First-principles data

At the r²SCAN+rVV10 level, the etch step F2(g) → F (on a further Si) + F (on the site's neighbour Si), with the surface's As-Si and Si-Si parted (the first reaction of F2 near the Si-Si back bond of (*Si)2(*SiF)SiF; doped with As; As in place of a subsurface Si, two bonds from the site) on F-terminated Si(100)-(2×1) (one F per dimer atom) (1.18 nm² cell) (remark: a state is metallic, and so sensitive to the k-mesh; for very heavy doping, and the dopant's effect is uncertain by about 0.1 eV) shows a zero-point correction to the reaction energy (from the separated reactants to the product) of 0.06 eV.